Calculated properties

The point defect Bi_{Te} (site 3 of 3) in 1T'-tantalum ditelluride (#12) (substitution level 1/18) was studied in rev-vdW-DF2, where its DOS within ~0.4 eV of E_F equals 0.449 states/eV per atom. Within HSE06, the (001) surface of monoclinic SrY₂F₈ (#5) (10.3 Å thick) is found to have an E_vac − E_VBM of 9.67 eV.